| Formula | Case | Method | Remark | Result |
|---|---|---|---|---|
| polar orthorhombic (Pca21) ZrO2 with La on 12.5% of the cation sites and Nb on 12.5% of the cation sites | stress-free, one quasi-random Zr24La4Nb4O64 cell | r²SCAN+rVV10 | the polar phase is strongly distorted; the cell is held, and may deform if free | mean Z* of La 4.32 e; mean Z* of Zr 5.44 e; mean Z* of Nb 6.24 e; mean Z* of O -2.70 e |
| ZrO2 (polar orthorhombic Pca2₁) doped with La on 12.5% of the cation sublattice and charge-balanced by vacancies on 3.12% of O sites | (001) film at 0% biaxial strain, one quasi-random Zr28La4O62 cell | r²SCAN+rVV10 | the polar phase is strongly distorted | mean Z* of La 4.25 e; mean Z* of Zr 5.34 e; mean Z* of O -2.69 e |